Within r²SCAN, tetragonal K₂Ca(HF₂)₄ (P4/nnc) is found to have a formation energy per atom of -2.60 eV per atom.
rhombohedral Ba₂ZnTeO₆ (R-3m) was studied in r2SCAN+rVV10, where its formation energy per atom equals -2.29 eV per atom.
Ti47RuBeGe47 (Pm) was studied in r²SCAN, where its formation energy per atom equals -0.61 eV per atom.
Within r²SCAN, beta-Li₂SnO₃ is found to have a formation energy per atom of -2.06 eV per atom.
orthorhombic NbGaSi (Fdd2) was studied in HSE06, where its formation energy per atom equals -0.45 eV per atom.
Within r²SCAN, tetragonal YInAs (P4/nmm) is found to have a formation energy per atom of -1.01 eV per atom.
Within r²SCAN, orthorhombic ZrGa₂ (Imma) is found to have a formation energy per atom of -0.64 eV per atom.
Within r²SCAN, tetragonal Sc₁₆Ge₁₁I (P-4) is found to have a formation energy per atom of -0.88 eV per atom.
Within r²SCAN, monoclinic CuPaO₃ (C2/m) is found to have a formation energy per atom of -2.72 eV per atom.
LiCuHgHfO4 (P2/c) was studied in r²SCAN, where its formation energy per atom equals -2.01 eV per atom.
tetragonal CdBeSe₂ (I-42d) was studied in HSE06, where its formation energy per atom equals -0.81 eV per atom.
Se4O7 (P21) was studied in r²SCAN, where its formation energy per atom equals -0.60 eV per atom.
Within r²SCAN, orthorhombic MnV₂O₃ (Cmcm) is found to have a formation energy per atom of -2.09 eV per atom.
trigonal TlNi₂GeO₃(AsO₄) (P31c) was studied in r2SCAN+U+rVV10, where its formation energy per atom equals -1.42 eV per atom.
Within r2SCAN+rVV10, rhombohedral HfW₃Cl₁₀ (R-3) is found to have a formation energy per atom of -1.35 eV per atom.
Within r²SCAN, monoclinic Ca₂La₂NiO₆(O₂) (C2/m) (spin-paired calculation) is found to have a formation energy per atom of -2.65 eV per atom.
Zr₃InC₂ MAX phase was studied in r²SCAN, where its formation energy per atom equals -0.92 eV per atom.
monoclinic Zr₇TaNi₈As₈ (Pm) was studied in r²SCAN, where its formation energy per atom equals -0.89 eV per atom.
Within r²SCAN, CaPd3S4 (Pm-3n) is found to have a formation energy per atom of -0.93 eV per atom.
orthorhombic HfTi₂O₆ (Pbcn) was studied in r2SCAN+U, where its formation energy per atom equals -3.49 eV per atom.
In2GaO4 (Fd-3m) was studied in r²SCAN, where its formation energy per atom equals -1.64 eV per atom.
rhombohedral Hf₆C₅Sb₂ (R-3m) was studied in r2SCAN+rVV10, where its formation energy per atom equals -0.97 eV per atom.
Within r2SCAN+rVV10, triclinic Ca₃Pr₄C₂Br₁₀ (P-1) is found to have a formation energy per atom of -1.78 eV per atom.
Ac2HfS5 (Pnma) was studied in r²SCAN, where its formation energy per atom equals -2.29 eV per atom.
monoclinic Ga₅Cr₃O₁₂ (P2₁/m) was studied in r2SCAN+U, where its formation energy per atom equals -2.25 eV per atom.
Within r²SCAN, orthorhombic Ni₃ZnGaAl (Amm2) is found to have a formation energy per atom of -0.44 eV per atom.
orthorhombic Mg₁₄FeCrO₁₆ (Pmmm) was studied in r2SCAN+U, where its formation energy per atom equals -2.85 eV per atom.
tetragonal Pd₄ZnIn₃ (P4/mmm) was studied in r²SCAN, where its formation energy per atom equals -0.55 eV per atom.
IrSn2Si (P21/c) was studied in r²SCAN, where its formation energy per atom equals -0.21 eV per atom.
Within r2SCANh, rhombohedral Pb₂Zr₄N₃ (R-3m) is found to have a formation energy per atom of -1.33 eV per atom.
tetragonal NaGaTe₂ (I4/mcm) was studied in HSE06, where its formation energy per atom equals -0.70 eV per atom.
monoclinic LuTaO₄ (P2/c) was studied in HSE06, where its formation energy per atom equals -3.35 eV per atom.